According to HSE06, Na5 O5 Rh1 (C2/m) has a computed band gap of 0.00 eV.
As measured, BeS (F-43m) has a band gap of 5.5 eV. According to HSE06, beryllium sulfide (P4₂/mnm) has a computed band gap of 4.29 eV.
At the HSE06 level, sodium carbide (I4₁/acd) shows a computed band gap of 4.68 eV.
At the HSE06 level, Ge1 S1 Sc4 Te2 (P2/m) shows a computed band gap of 0.00 eV.
At the HSE06 level, O8 Pt3 Sr2 (R3̄m) shows a computed band gap of 2.44 eV.
According to r²SCAN, NbFeNi2 (P4/mmm) has a computed band gap of 0.00 eV.
According to HSE06, Br8 H2 Rb1 Sb1 (P1̄) has a computed band gap of 2.05 eV.
At the HSE06 level, K2 Np1 S4 U1 (P2/m) shows a computed band gap of 0.68 eV.
According to HSE06, CdAsP (I212121) has a computed band gap of 1.14 eV.
According to r²SCAN, Ni4 Pt4 Rh1 (I4/mmm) has a computed band gap of 0.00 eV.
According to HSE06, Cs1 I6 Ta1 (C2/c) has a computed band gap of 1.65 eV.
According to r²SCAN, Ir2 N1 W3 (P4₁32) has a computed band gap of 0.00 eV.
At the r2SCAN+rVV10 level, Cl3 Ho1 N1 Tb1 (C2/m) (remark: 4f levels left out) shows a computed band gap of 2.29 eV.
According to r2SCAN+U, Cu4 K1 Mg1 O13 V3 (P2₁/m) has a computed band gap of 1.81 eV.
At the HSE06 level, Ba8 Nb7 O24 (P3m1) shows a computed band gap of 0.00 eV.
According to HSE06, Ca1 Mn1 O8 Pa2 (Cmmm) has a computed band gap of 2.91 eV.
At the HSE06 level, Na8SnP4 (Fd-3m) shows a computed band gap of 1.32 eV.
At the r²SCAN level, Si6 V5 Zr5 (Amm2) shows a computed band gap of 0.00 eV.
At the HSE06 level, O6 Pd1 V2 (C2/c) shows a computed band gap of 2.01 eV.
At the r²SCAN level, Au1 Cu3 Ge4 Sr2 (P4̄m2) shows a computed band gap of 0.00 eV.
According to r2SCAN+rVV10, potassium hydrogen oxalate (P2₁/c) has a computed band gap of 3.35 eV.
According to HSE06, messelite Ca₂Fe(PO₄)₂·2H₂O has a computed band gap of 4.26 eV.
At the HSE06 level, Cl5 Cs2 S1 U1 (I4mm) shows a computed band gap of 3.05 eV.
According to HSE06, selenium dioxide (P2₁2₁2₁) has a computed band gap of 4.80 eV.